Relaxed structures from a DFT study of Bi on Si's site at the 90° Shockley partial in Si (Fd-3m)

They can include metastable forms and reference structures, such as a clean host or a free molecule. Learned potentials proposed many of the starting structures, and made any amorphous part.

The defect in the dipole's cell (BiSi575, charge -1), relaxed in r2SCAN:
576
Lattice="18.8433 -18.9121 -0.0004 21.0148 18.9121 -0.0003 0 0 15.3992" pbc="T T T"
Si 16.46 -12.99 0.039
Si 23.085 -12.989 0.044
Si 18.673 -12.201 0.035
Si 25.257 -12.152 0.038
Si 11.927 -9.859 0.027
Si 7.474 -6.661 0.049
Si 9.704 -5.792 0.045
Si 30.731 3.352 0.039
Si 30.718 5.774 0.032
Si 32.948 6.653 0.039
Si 26.252 9.056 0.003
Si 28.493 9.851 0.03
Si 15.17 12.171 0.025
Si 21.753 12.213 0.033
Si 17.345 13.003 0.031
Si 23.969 13 0.044
Si 21.01 -16.15 0.093
Si 16.56 -15.35 0.074
Si 9.694 -3.375 0.066
Si 31.836 -2.894 0.068
Si 5.07 -2.749 0.103
Si 37.983 -0.386 0.149
Si 35.365 2.757 0.08
Si 8.645 2.899 0.128
Si 4.342 3.57 0.098
Si 17.252 15.355 0.073
Si 23.873 15.36 0.083
Si 19.429 16.164 0.081
Si 31.592 -0.588 0.243
Si 2.492 0.405 0.178
Si 35.739 0.405 0.185
Si 4.745 -0.392 0.253
Si 9.089 0.62 0.53
Si 11.356 0.63 1.425
Si 15.734 -0.398 1.695
Bi 29.167 -0.447 1.716
Si 24.633 0.411 1.741
Si 26.397 -3.598 1.836
Si 13.145 -3.477 1.824
Si 19.894 -3.542 1.837
Si 28.628 -3.026 1.842
Si 15.444 -2.744 1.822
Si 22.127 -2.733 1.833
Si 22.379 -0.38 1.782
Si 17.993 0.394 1.764
Si 18.278 2.744 1.821
Si 24.951 2.752 1.843
Si 11.774 2.911 1.785
Si 27.252 3.476 1.846
Si 13.988 3.597 1.805
Si 20.514 3.55 1.838
Si 14.051 5.935 1.844
Si 15.291 -9.845 1.925
Si 21.942 -9.848 1.92
Si 28.52 -9.792 1.87
Si 17.522 -9.058 1.917
Si 24.136 -9.043 1.913
Si 30.738 -6.781 1.869
Si 17.555 -6.695 1.877
Si 24.151 -6.702 1.878
Si 13.081 -5.859 1.878
Si 19.787 -5.902 1.873
Si 26.353 -5.933 1.861
Si 20.626 5.91 1.872
Si 27.329 5.857 1.891
Si 29.594 6.61 1.949
Si 16.257 6.705 1.866
Si 22.86 6.701 1.883
Si 9.685 6.804 1.863
Si 16.28 9.048 1.903
Si 22.895 9.064 1.918
Si 11.905 9.815 1.869
Si 25.127 9.849 1.931
Si 18.477 9.856 1.914
Si 17.698 -16.143 2.008
Si 19.893 -15.35 2.01
Si 13.09 -13.03 1.969
Si 19.786 -12.995 1.966
Si 15.315 -12.216 1.958
Si 21.982 -12.201 1.962
Si 10.811 -9.035 1.953
Si 10.825 -6.628 1.957
Si 32.918 -5.975 1.955
Si 6.319 -5.889 1.978
Si 32.868 -3.646 2.009
Si 6.247 -3.516 2.015
Si 35 -2.757 2.005
Si 8.466 -2.65 2.027
Si 31.957 2.63 1.994
Si 5.44 2.769 2.034
Si 34.174 3.509 1.994
Si 7.567 3.663 2.04
Si 7.508 5.995 1.969
Si 29.608 9.019 1.953
Si 18.441 12.21 1.952
Si 25.105 12.219 1.964
Si 20.64 13.005 1.963
Si 20.539 15.361 2.002
Si 22.736 16.153 2.015
Si 1.423 -0.398 2.095
Si 34.675 -0.405 2.125
Si 39.035 0.41 2.081
Si 32.41 0.293 2.245
Si 5.81 0.422 2.203
Si 8.088 -0.312 2.388
Si 12.37 -0.306 3.42
Si 14.661 0.404 3.595
Si 12.023 -2.648 3.74
Si 19.061 -0.401 3.699
Si 25.567 -0.396 3.713
Si 21.308 0.41 3.715
Si 14.993 2.748 3.721
Si 17.214 3.539 3.749
Si 10.772 3.761 3.735
Si 18.634 -9.846 3.847
Si 25.223 -9.825 3.843
Si 14.162 -9.057 3.846
Si 20.848 -9.052 3.841
Si 27.418 -9.049 3.799
Si 14.192 -6.675 3.807
Si 20.875 -6.695 3.804
Si 27.419 -6.73 3.788
Si 29.646 -6.078 3.8
Si 16.446 -5.907 3.797
Si 23.086 -5.892 3.799
Si 29.654 -3.781 3.791
Si 16.545 -3.543 3.754
Si 23.178 -3.536 3.768
Si 18.805 -2.754 3.758
Si 25.395 -2.752 3.764
Si 27.735 0.417 3.805
Si 28.327 2.703 3.814
Si 21.594 2.76 3.763
Si 23.854 3.551 3.773
Si 17.321 5.896 3.787
Si 23.963 5.913 3.806
Si 10.779 6.066 3.775
Si 12.998 6.742 3.774
Si 19.535 6.7 3.8
Si 26.219 6.679 3.82
Si 13.002 9.062 3.795
Si 19.569 9.059 3.835
Si 15.199 9.838 3.832
Si 21.784 9.852 3.847
Si 21.01 -16.152 3.943
Si 16.553 -15.354 3.925
Si 16.454 -12.995 3.889
Si 23.083 -12.992 3.894
Si 18.669 -12.205 3.885
Si 25.254 -12.158 3.889
Si 11.923 -9.864 3.876
Si 7.475 -6.662 3.897
Si 9.704 -5.792 3.893
Si 9.695 -3.375 3.915
Si 31.77 -2.872 3.934
Si 35.357 2.751 3.931
Si 30.708 3.34 3.896
Si 4.341 3.568 3.948
Si 30.705 5.766 3.885
Si 32.939 6.645 3.889
Si 26.251 9.058 3.851
Si 28.493 9.85 3.878
Si 15.169 12.172 3.874
Si 21.754 12.212 3.882
Si 17.343 13.005 3.882
Si 23.969 13 3.893
Si 17.248 15.357 3.925
Si 23.874 15.359 3.933
Si 19.425 16.163 3.934
Si 5.07 -2.749 3.952
Si 37.965 -0.39 4.01
Si 2.492 0.403 4.028
Si 8.647 2.899 3.977
Si 4.746 -0.392 4.102
Si 35.709 0.397 4.051
Si 31.302 -0.581 4.225
Si 9.093 0.621 4.378
Si 11.358 0.63 5.273
Si 29.051 -0.588 5.39
Si 15.733 -0.397 5.547
Si 17.99 0.394 5.619
Si 24.561 0.419 5.648
Si 11.774 2.912 5.634
Si 28.519 -9.796 5.721
Si 30.743 -6.801 5.729
Si 17.552 -6.697 5.729
Si 24.159 -6.694 5.728
Si 13.082 -5.858 5.728
Si 19.783 -5.905 5.725
Si 26.364 -5.924 5.71
Si 26.425 -3.587 5.687
Si 13.145 -3.476 5.674
Si 19.885 -3.546 5.691
Si 28.634 -2.884 5.666
Si 15.444 -2.744 5.673
Si 22.115 -2.737 5.693
Si 22.332 -0.383 5.665
Si 18.276 2.743 5.672
Si 24.943 2.761 5.703
Si 27.237 3.53 5.731
Si 13.988 3.597 5.654
Si 20.511 3.551 5.691
Si 14.051 5.936 5.695
Si 20.625 5.91 5.722
Si 16.257 6.704 5.716
Si 22.858 6.703 5.735
Si 9.685 6.8 5.713
Si 11.907 9.799 5.725
Si 13.086 -13.029 5.818
Si 19.786 -12.995 5.816
Si 15.313 -12.217 5.807
Si 21.983 -12.199 5.812
Si 15.289 -9.846 5.775
Si 21.944 -9.845 5.771
Si 17.52 -9.06 5.767
Si 10.812 -9.032 5.803
Si 24.139 -9.037 5.763
Si 10.825 -6.626 5.806
Si 32.914 -5.971 5.8
Si 6.32 -5.889 5.827
Si 31.949 2.642 5.85
Si 34.173 3.511 5.844
Si 27.318 5.895 5.76
Si 7.508 5.993 5.819
Si 29.592 6.62 5.803
Si 16.28 9.048 5.752
Si 29.608 9.026 5.803
Si 22.896 9.065 5.768
Si 25.128 9.849 5.781
Si 18.476 9.856 5.763
Si 18.442 12.21 5.8
Si 25.106 12.219 5.813
Si 20.64 13.004 5.812
Si 17.698 -16.144 5.857
Si 19.894 -15.35 5.859
Si 32.85 -3.636 5.851
Si 6.249 -3.516 5.864
Si 34.987 -2.757 5.855
Si 8.468 -2.651 5.875
Si 1.424 -0.398 5.945
Si 39.034 0.41 5.929
Si 5.441 2.768 5.882
Si 7.568 3.662 5.89
Si 20.539 15.359 5.851
Si 22.736 16.153 5.864
Si 34.617 -0.409 5.985
Si 5.816 0.422 6.049
Si 32.318 0.294 6.125
Si 8.092 -0.312 6.236
Si 12.368 -0.305 7.27
Si 28.016 0.316 7.345
Si 14.658 0.404 7.446
Si 25.721 -0.386 7.5
Si 27.422 -9.046 7.649
Si 27.424 -6.727 7.637
Si 29.642 -6.048 7.634
Si 16.446 -5.905 7.649
Si 23.094 -5.886 7.649
Si 29.646 -3.743 7.603
Si 16.543 -3.542 7.607
Si 23.194 -3.529 7.616
Si 18.801 -2.753 7.613
Si 25.414 -2.733 7.601
Si 12.022 -2.648 7.59
Si 19.046 -0.399 7.563
Si 21.286 0.414 7.59
Si 14.991 2.748 7.572
Si 28.383 2.66 7.615
Si 21.589 2.763 7.619
Si 17.212 3.538 7.599
Si 23.85 3.556 7.63
Si 10.772 3.76 7.585
Si 17.321 5.894 7.635
Si 10.779 6.065 7.626
Si 12.999 6.738 7.627
Si 19.534 6.7 7.65
Si 16.455 -12.992 7.737
Si 23.085 -12.99 7.743
Si 18.67 -12.203 7.734
Si 25.256 -12.155 7.738
Si 11.926 -9.856 7.727
Si 18.636 -9.844 7.697
Si 25.225 -9.822 7.692
Si 14.165 -9.053 7.696
Si 20.85 -9.049 7.691
Si 7.475 -6.659 7.747
Si 14.193 -6.672 7.658
Si 20.88 -6.691 7.654
Si 9.705 -5.791 7.744
Si 30.724 3.37 7.747
Si 30.714 5.787 7.737
Si 23.959 5.918 7.661
Si 26.211 6.697 7.683
Si 32.946 6.657 7.739
Si 13.004 9.057 7.65
Si 19.57 9.058 7.683
Si 26.247 9.071 7.71
Si 15.199 9.838 7.679
Si 21.785 9.852 7.696
Si 28.493 9.854 7.729
Si 15.169 12.173 7.719
Si 21.756 12.212 7.731
Si 17.343 13.004 7.73
Si 23.971 13.001 7.742
Si 21.014 -16.151 7.79
Si 16.556 -15.352 7.773
Si 9.695 -3.375 7.765
Si 31.776 -2.88 7.795
Si 5.073 -2.749 7.8
Si 35.359 2.753 7.778
Si 8.646 2.899 7.828
Si 4.345 3.57 7.796
Si 17.245 15.356 7.771
Si 23.877 15.359 7.78
Si 19.424 16.162 7.78
Si 4.754 -0.392 7.948
Si 37.956 -0.392 7.851
Si 2.504 0.406 7.87
Si 35.695 0.397 7.889
Si 31.316 -0.598 8.142
Si 9.091 0.62 8.229
Si 11.356 0.629 9.125
Si 29.072 -0.595 9.185
Si 15.724 -0.397 9.401
Si 26.439 -3.574 9.527
Si 13.143 -3.476 9.525
Si 19.896 -3.541 9.54
Si 28.656 -2.884 9.509
Si 15.441 -2.743 9.525
Si 22.131 -2.733 9.538
Si 22.399 -0.382 9.489
Si 17.978 0.397 9.476
Si 24.664 0.405 9.452
Si 18.272 2.745 9.525
Si 24.964 2.752 9.542
Si 11.773 2.911 9.485
Si 27.268 3.483 9.549
Si 13.987 3.595 9.506
Si 20.506 3.555 9.544
Si 14.052 5.932 9.546
Si 15.293 -9.841 9.625
Si 21.949 -9.841 9.62
Si 28.521 -9.793 9.571
Si 17.525 -9.055 9.617
Si 24.144 -9.032 9.612
Si 30.738 -6.779 9.568
Si 17.557 -6.692 9.578
Si 24.166 -6.687 9.577
Si 32.92 -5.978 9.649
Si 13.081 -5.857 9.578
Si 19.79 -5.9 9.574
Si 26.372 -5.914 9.557
Si 20.622 5.913 9.574
Si 27.332 5.865 9.591
Si 16.257 6.702 9.563
Si 22.855 6.707 9.588
Si 9.686 6.803 9.563
Si 16.282 9.045 9.597
Si 22.894 9.069 9.62
Si 11.904 9.816 9.57
Si 18.478 9.854 9.611
Si 25.123 9.861 9.634
Si 18.445 12.207 9.647
Si 17.704 -16.141 9.702
Si 19.899 -15.347 9.706
Si 13.093 -13.021 9.668
Si 19.79 -12.991 9.664
Si 15.319 -12.211 9.658
Si 21.986 -12.195 9.661
Si 10.812 -9.03 9.653
Si 10.824 -6.625 9.657
Si 6.319 -5.887 9.678
Si 32.865 -3.647 9.705
Si 6.248 -3.515 9.715
Si 34.997 -2.758 9.706
Si 8.467 -2.65 9.726
Si 31.963 2.652 9.699
Si 5.441 2.77 9.733
Si 34.184 3.52 9.693
Si 7.567 3.664 9.74
Si 7.508 5.996 9.669
Si 29.594 6.625 9.652
Si 29.607 9.029 9.654
Si 25.104 12.227 9.665
Si 20.643 13.003 9.659
Si 20.543 15.358 9.696
Si 22.74 16.152 9.709
Si 1.437 -0.397 9.78
Si 34.648 -0.407 9.84
Si 39.054 0.414 9.756
Si 5.814 0.423 9.901
Si 32.364 0.31 9.995
Si 8.09 -0.312 10.088
Si 12.364 -0.305 11.122
Si 28.073 0.301 11.203
Si 25.763 -0.387 11.35
Si 14.653 0.405 11.299
Si 25.431 -2.73 11.448
Si 12.02 -2.648 11.441
Si 19.067 -0.399 11.399
Si 21.32 0.41 11.412
Si 14.99 2.748 11.424
Si 10.771 3.76 11.436
Si 18.641 -9.839 11.546
Si 25.228 -9.818 11.542
Si 14.167 -9.05 11.546
Si 20.855 -9.045 11.54
Si 27.424 -9.039 11.499
Si 14.195 -6.67 11.507
Si 20.887 -6.686 11.503
Si 27.429 -6.718 11.486
Si 29.648 -6.035 11.485
Si 16.449 -5.903 11.498
Si 23.101 -5.88 11.497
Si 29.659 -3.727 11.46
Si 16.546 -3.541 11.455
Si 23.207 -3.523 11.464
Si 18.807 -2.751 11.459
Si 28.399 2.654 11.462
Si 21.599 2.762 11.461
Si 17.21 3.541 11.451
Si 23.861 3.55 11.469
Si 17.319 5.898 11.487
Si 23.965 5.913 11.505
Si 10.778 6.066 11.476
Si 12.997 6.742 11.474
Si 19.533 6.703 11.502
Si 26.218 6.687 11.513
Si 13.002 9.062 11.494
Si 19.568 9.061 11.535
Si 26.25 9.065 11.55
Si 15.203 9.829 11.525
Si 21.783 9.855 11.548
Si 21.012 -16.15 11.641
Si 16.568 -15.345 11.62
Si 16.463 -12.986 11.587
Si 23.086 -12.988 11.593
Si 18.676 -12.198 11.584
Si 25.257 -12.153 11.588
Si 11.929 -9.853 11.576
Si 7.474 -6.659 11.598
Si 9.704 -5.791 11.594
Si 9.694 -3.375 11.616
Si 31.799 -2.884 11.644
Si 35.376 2.762 11.624
Si 30.736 3.377 11.593
Si 4.343 3.57 11.646
Si 30.72 5.791 11.585
Si 32.951 6.661 11.589
Si 28.493 9.855 11.579
Si 15.177 12.16 11.562
Si 21.754 12.214 11.583
Si 17.349 12.999 11.576
Si 23.969 13.003 11.595
Si 17.259 15.35 11.618
Si 23.874 15.361 11.632
Si 19.434 16.161 11.625
Si 5.071 -2.748 11.651
Si 38.006 -0.388 11.68
Si 2.495 0.405 11.721
Si 35.774 0.414 11.705
Si 8.645 2.899 11.678
Si 4.748 -0.391 11.799
Si 31.38 -0.595 11.99
Si 9.088 0.621 12.08
Si 11.353 0.63 12.976
Si 29.145 -0.582 13.067
Si 15.733 -0.397 13.246
Si 22.401 -0.382 13.329
Si 17.991 0.396 13.314
Si 24.663 0.404 13.288
Si 11.772 2.912 13.335
Si 28.521 -9.791 13.421
Si 30.742 -6.783 13.415
Si 17.559 -6.691 13.427
Si 24.171 -6.683 13.427
Si 13.082 -5.857 13.428
Si 19.791 -5.899 13.422
Si 26.378 -5.906 13.408
Si 26.454 -3.565 13.378
Si 13.144 -3.476 13.374
Si 19.898 -3.54 13.387
Si 28.671 -2.862 13.369
Si 15.443 -2.743 13.373
Si 22.134 -2.732 13.383
Si 18.277 2.745 13.371
Si 24.967 2.753 13.387
Si 27.263 3.505 13.378
Si 13.986 3.598 13.356
Si 20.513 3.552 13.387
Si 14.05 5.937 13.395
Si 20.626 5.911 13.421
Si 27.331 5.878 13.429
Si 16.256 6.706 13.417
Si 22.859 6.702 13.433
Si 9.685 6.804 13.413
Si 11.905 9.814 13.418
Si 13.103 -13.013 13.517
Si 19.79 -12.991 13.515
Si 15.326 -12.206 13.507
Si 21.987 -12.194 13.512
Si 15.297 -9.837 13.475
Si 21.95 -9.839 13.47
Si 17.527 -9.053 13.466
Si 10.813 -9.03 13.504
Si 24.146 -9.028 13.462
Si 10.825 -6.625 13.507
Si 32.93 -5.996 13.49
Si 6.318 -5.889 13.528
Si 32.887 -3.675 13.54
Si 35.011 -2.763 13.546
Si 31.987 2.67 13.537
Si 34.2 3.532 13.54
Si 7.508 5.996 13.519
Si 29.597 6.623 13.501
Si 16.28 9.049 13.452
Si 29.609 9.028 13.504
Si 22.895 9.065 13.468
Si 25.128 9.849 13.481
Si 18.477 9.856 13.464
Si 18.443 12.209 13.501
Si 25.105 12.219 13.515
Si 20.641 13.005 13.512
Si 20.541 15.361 13.55
Si 17.702 -16.14 13.555
Si 19.897 -15.347 13.558
Si 6.246 -3.516 13.565
Si 8.466 -2.65 13.577
Si 1.43 -0.396 13.639
Si 34.747 -0.401 13.638
Si 39.045 0.414 13.619
Si 5.439 2.77 13.583
Si 7.566 3.664 13.59
Si 22.738 16.155 13.563
Si 32.523 0.357 13.743
Si 5.809 0.422 13.752
Si 8.086 -0.312 13.938
Si 27.985 0.382 14.933
Si 12.368 -0.306 14.97
Si 14.659 0.405 15.145
Si 19.067 -0.4 15.245
Si 25.731 -0.382 15.204
Si 27.425 -9.036 15.348
Si 27.432 -6.713 15.337
Si 29.655 -6.033 15.331
Si 16.448 -5.905 15.347
Si 23.098 -5.882 15.346
Si 29.683 -3.722 15.304
Si 16.547 -3.542 15.303
Si 23.203 -3.523 15.312
Si 18.807 -2.752 15.306
Si 25.426 -2.73 15.293
Si 12.021 -2.648 15.29
Si 21.317 0.41 15.255
Si 14.992 2.748 15.271
Si 28.374 2.69 15.295
Si 21.599 2.76 15.309
Si 17.214 3.54 15.298
Si 23.861 3.548 15.315
Si 10.771 3.761 15.286
Si 17.321 5.897 15.336
Si 10.778 6.066 15.325
Si 12.997 6.743 15.324
Si 19.535 6.701 15.35
Si 13.002 9.064 15.344
Si 18.639 -9.841 15.396
Si 25.229 -9.818 15.391
Si 14.166 -9.053 15.396
Si 20.853 -9.046 15.389
Si 14.195 -6.672 15.357
Si 20.884 -6.688 15.352
Si 23.965 5.911 15.354
Si 26.221 6.676 15.367
Si 19.569 9.059 15.385
Si 15.2 9.837 15.382
Si 21.784 9.853 15.397
